DFT results

Task: estimate the r2SCAN result for tetragonal AlGa3Ag4Sr2 (space group P-4m2, tetragonal).
Answer: width of hyperbolic range 0.00 eV and mean interband ε2 from 800 to 2500 nm 34

Q: What does r2SCAN give for orthorhombic Mn2LaPN (space group Cmcm, orthorhombic)?
A: The log moment slope with log volume is 0.82 and the hydrostatic bulk modulus is 107 GPa.

Task: estimate the r2SCAN result for monoclinic CaTiP2O8 (space group C2/m, monoclinic).
Answer: distance to the next valence band 0.25 eV

Q: What does r2SCAN give for tetragonal NiSrGe2Si (space group I4mm, tetragonal)?
A: The mean interband ε2 from 800 to 2500 nm is 30.

Task: estimate the r2SCAN result for Y8RuZn2 (space group C2/m).
Answer: electrons per atom (filled shells, Y 4d) 2.2, band centre from the Fermi level (filled shells, Y 4d) -1.40 eV, electrons per atom (filled shells, Ru 4d) 7.5, band centre from the Fermi level (filled shells, Ru 4d) -2.02 eV, electrons per atom (filled shells, Zn 3d) 9.9 and band centre from the Fermi level (filled shells, Zn 3d) -7.25 eV

Q: What does r2SCAN give for orthorhombic GaPt5Sc2 (space group Pbam, orthorhombic)?
A: The mean Bader basin volume (Sc) is 9.2 Å³, the mean Bader basin volume (Pt) is 19.3 Å³ and the mean Bader basin volume (Ga) is 11.9 Å³.

Q: What does r2SCAN give for Ca2InOsO6 (space group P21/c)?
A: The mean Bader basin volume (Ca) is 11.5 Å³, the mean Bader basin volume (In) is 11.3 Å³, the mean Bader basin volume (Os) is 10.7 Å³ and the mean Bader basin volume (O) is 12.9 Å³.

Q: What does r2SCAN+rVV10 give for C13H14N2O2S (space group P21)?
A: The field gradient Vzz (S) is -1.57 ×10²¹ V/m², the field gradient's asymmetry (S) is 0.40, the quadrupole coupling size (S) is 2.64 MHz and the highest NQR line (S) is 1.35 MHz.

Q: What does r2SCAN give for rhombohedral Zn15Cu2Zr2 (space group R-3m, rhombohedral)?
A: The plasma frequency is 3.98 eV, the rms Fermi velocity is 5.78 ×10⁵ m/s, the resistivity times mean free path is 18.9 ×10⁻¹⁶ Ω m², the lowest plasma frequency is 3.93 eV, the highest plasma frequency is 4.07 eV and the resistivity times mean free path along best axis is 18.7 ×10⁻¹⁶ Ω m².

Q: What does r2SCAN give for orthorhombic GaCa2Si (space group Amm2, orthorhombic)?
A: The resistivity times mean free path along worst axis is 96.2 ×10⁻¹⁶ Ω m².

Q: What does r2SCAN+rVV10 give for NaAuTe (space group P63/mmc)?
A: The nearest neighbours (Au–Te) is 2.69 Å and the nearest neighbours (Na–Au) is 3.38 Å.

Q: What does r2SCAN give for RbGe (space group I41/acd)?
A: The mean Bader charge (Rb) is 0.73 e and the mean Bader charge (Ge) is -0.73 e.